Task: estimate the PBE0@PBE result for the (11-20) surface of BaCaF4 (R-3m) (8.3 Å film).
Answer: E_vac − E_VBM 8.7 eV